Calculated properties

Calculations on AsInSeSn (#156) with r2SCAN + spin-orbit coupling yield a valence spin splitting of 100 meV, a conduction spin splitting of 31 meV and a conduction spin splitting coefficient α of 0.64 eV Å.